Compound  Space group  Functional  Remark  Result
tetragonal Pd5InGe  P4/mmm  r2SCAN  -  energy of formation -0.52 eV/atom
LaGeSi  I-4m2  r2SCAN  -  elastic constant (C11) 104 GPa; elastic constant (C12) 45.8 GPa; elastic constant (C13) 70.3 GPa; elastic constant (C33) 74.5 GPa; elastic constant (C44) 20.4 GPa; elastic constant (C66) 44.3 GPa
Ag4(SeO4)I2  Pna21  r2SCAN  -  energy above hull 6 meV/atom; cohesive energy 2.99 eV/atom; density 6.25 g/cm³; formation energy with spin-orbit coupling -0.443 eV/atom
monoclinic Sr3Pd2Ag4  C2/m  r2SCAN  -  interband ε2 (3 eV) 6.6; interband ε2 (5 eV) 2.7
tetragonal V2MoB2  P4/mbm  r2SCAN  -  energy of formation -0.68 eV/atom
RaCeAgSe3  Cmcm  r2SCAN+rVV10  -  nearest neighbours (Ag–Se) 2.63 Å; nearest neighbours (Ce–Se) 2.96 Å; nearest neighbours (Ra–Se) 3.32 Å
Zr4Ti2Ga3N3  C2/c  r2SCAN  -  field gradient Vzz (Ti) 0.74 ×10²¹ V/m²; field gradient's asymmetry (Ti) 0.18; quadrupole coupling size (Ti) 4.39 MHz; highest NQR line (Ti) 0.938 MHz
monoclinic Na2TbPuTe4  P2/m  HSE06  4f levels left out  calculated band gap 1.75 eV
tetragonal TlOsO4  I41/a  r2SCAN  -  net moment 0.00 μB/atom
rhombohedral EuOF  -  HSE06  -  calculated band gap 3.31 eV
BaAgTe2Se4  I-42m  r2SCAN+rVV10  -  energy of formation -0.62 eV/atom
Mo2GeC  P63/mmc  r2SCAN  -  field gradient Vzz (Mo) 0.39 ×10²¹ V/m²; field gradient's asymmetry (Mo) 0.00; quadrupole coupling size (Mo) 0.205 MHz; highest NQR line (Mo) 0.061 MHz; field gradient Vzz (Ge) -15.5 ×10²¹ V/m²; field gradient's asymmetry (Ge) 0.00
V2Mn  Cmcm  r2SCAN  -  interband ε2 (3 eV) 27; interband ε2 (5 eV) 10
Zr4AsP2  Cmcm  r2SCAN  -  interband ε2 (3 eV) 11; interband ε2 (5 eV) 9.7
orthorhombic CsLaCdPo3  Cmcm  r2SCAN+rVV10  -  volume 41.3 Å³/atom
rhombohedral Rb4Ce3PuS8  R-3m  r2SCAN+rVV10  -  mean Bader charge (Rb) 0.80 e; mean Bader charge (Ce) 1.88 e; mean Bader charge (Pu) 1.84 e; mean Bader charge (S) -1.34 e